Computed values

Q: What does HSE06 give for Ba2Ag3BiSb4 in P-4m2?
A: The computed band gap with SOC is 0.00 eV.

Q: What does HSE06 give for Y4Te3Se in Cmmm?
A: The computed band gap with SOC is 0.00 eV.

Q: What does r²SCAN give for Pd7Pt5 in C2/m?
A: The computed band gap with SOC is 0.00 eV.

Q: What does r²SCAN give for PuCuZnP2 in P3m1?
A: The computed band gap with SOC is 0.00 eV.

Task: estimate the r²SCAN result for CoRh2Ir8 in C2/m.
Answer: computed band gap with SOC 0.00 eV

Q: What does r²SCAN give for BaAuZnSn2 in I-4m2?
A: The computed band gap with SOC is 0.00 eV.

Task: estimate the r²SCAN result for Hf3CuAl3Si2 in P-62m.
Answer: computed band gap with SOC 0.00 eV

Q: What does r²SCAN give for La2Pd4AuAl3 in P-4m2?
A: The computed band gap with SOC is 0.00 eV.